Calculated properties

## K1 La1 Te4 (P4/nbm), (310) surface
r²SCAN results
surface energy γ: 0.4 J m⁻²

## Au1 La6 Rh3 (Amm2)
r²SCAN results
ΔE<sub>f</sub>: -0.7 eV per atom

## Cd1 Se1 Te4 Zn4 (Imm2), interstitial O (O<sub>i</sub>)
r2SCAN+rVV10 results
single-atom oxygen binding energy in the host: 0.51 eV
relaxation volume of one O interstitial: 11.0 Å^3
O-induced change in net cell magnetic moment (one atom added): 0.00 μ_B

## Cu1 Ga1 Mg2 Se4 (Pmn2<sub>1</sub>), neutral Ga-site vacancy (V<sub>Ga</sub>), under gallium-rich conditions
r2SCAN+rVV10 results
E<sub>f</sub>: 4.0 eV